Calculated properties

[HISS] rhombohedral MgZnSe2 [R-3m]: bulk modulus B_0 = 75 GPa
[PBEsol] ScRhPt2 [P4/mmm]: bulk modulus B_0 = 224 GPa
[PBEsol] Mg3GeO [Pm-3m]: bulk modulus B_0 = 80 GPa
[PBEsol] CaCuGeSi2 [I4mm]: bulk modulus B_0 = 85 GPa
[MACE-MPA-0 (machine-learned potential)] tetragonal Ru2Pt3Ag [P4/mmm]: bulk modulus B_0 = 215 GPa
[PBEsol] monoclinic Ca6SeS4 [C2/m]: bulk modulus B_0 = 50 GPa
[HSE06] Mg4Au4GaHg3 [P-43m]: bulk modulus B_0 = 64 GPa
[r2SCAN] cubic MgTiRhIn [F-43m]: bulk modulus B_0 = 130 GPa
[PET-OMat-S (machine-learned potential)] orthorhombic La2RuGe [Amm2]: bulk modulus B_0 = 64 GPa
[HSEsol] tetragonal PtPd2Li [P4/mmm]: bulk modulus B_0 = 164 GPa
[PET-OMat-S (machine-learned potential)] cubic MoFeCoSi [F-43m]: bulk modulus B_0 = 233 GPa
[PBEsol] orthorhombic LuScN2 [Cmmm]: bulk modulus B_0 = 197 GPa
[MACE-MPA-0 (machine-learned potential)] monoclinic Ba2LaZrO6 [C2/m]: bulk modulus B_0 = 92 GPa
[SevenNet-l3i5 (machine-learned potential)] Ta2HfNbC2 [P-1]: bulk modulus B_0 = 216 GPa
[MACE-MPA-0 (machine-learned potential)] tetragonal LiIn3Mn4Sn4 [I4mm]: bulk modulus B_0 = 43 GPa
[Stillinger-Weber (force field)] HgZn3S3Te [P3m1]: bulk modulus B_0 = 96 GPa